DFT results

Compound, Symmetry, System, Theory, Remark, Result
Pt3Al, Pm-3m, -, r²SCAN+SOC, -, density of states within about 0.4 eV of the Fermi level 0.563 states/eV per atom
Y3ZnGa3Ge2, #157, "neutral interstitial O, 27-atom host supercell", HSE06, -, density of states within about 0.4 eV of the Fermi level 0.282 states/eV per atom
VW8(110) slab, #139, film thickness 6.6 Å, PBEsol, -, density of states within about 0.2 eV of the Fermi level 0.905 states/eV per atom
HfNiGa(10-10) slab, #189, film thickness 11.8 Å, optB88-vdW, -, density of states within about 0.2 eV of the Fermi level 0.595 states/eV per atom
SnSi2Ge3, P63mc, "neutral Ge vacancy (next to 4 Si), 36-atom cell", TPSS, doubtful, net spin moment of the cell 0.250 μB; largest spin moment on one atom 0.059 μB
KAgF3 (potassium trifluoroargentate(II)), #62, "(100) surface plane, film thickness 9.2 Å", HISS, -, density of states within about 0.2 eV of the Fermi level 0.168 states/eV per atom
Ti5Mo3, #25, -, r²SCAN, -, lattice constant a 3.178 Å; lattice constant b 6.359 Å; lattice constant c 6.473 Å; density 6.692 g/cm³; mean distance to the nearest neighbour 2.697 Å; mean distance from Mo to its 8 nearest neighbours 2.705 Å
SrPd2GeP, #107, "neutral P antisite on the Pd site, relative to the pure elements, supercell of 25 atoms", MACE-MPA-0 (machine-learned potential), -, defect formation energy 1.5 eV
NiCu3, I4/mmm, "(100) surface, 5.3 Å film", PET-OMat-S (machine-learned potential), -, surface energy 1.8 J/m²
Rh2O3(II)-type Fe2O3, Pbcn, "(100) surface, 3.4 Å film", LDA, -, net moment 1.4 μB per atom
MnFe2Al, I4/mmm, "As substituting for Al, 1 in 8", PBEsol+DMFT, -, largest lasting moment of a d shell in the paramagnet 2.696 μB; largest instantaneous moment of a d shell 3.093 μB
TaRuCo2, #139, -, LDA (VWN), -, calculated band gap 0.0 eV